Calculated properties

compound, space group, case, method, remark, result
intermetallic W2AlNi, Pmm2, in the unit cell of W2IrNi, PBEsol+DMFT, -, maximum dynamically screened moment of a d shell in the paramagnetic state 0.149 μ_B; instantaneous d-shell moment (maximum over sites) 1.046 μ_B; quasiparticle mass enhancement 1.194
hafnium niobium carbide HfNbC2, P-6m2, -, DFT-HSE06, without LO-TO splitting, maximum zone-center phonon frequency (no LO-TO splitting) 700 cm-1
intermetallic CoCuPd8, Cmmm, external pressure of 6 GPa, GAM, -, calculated electronic band gap 0.00 eV
Ge5Si, I-4m2, -, HISS, -, calculated electronic band gap 1.27 eV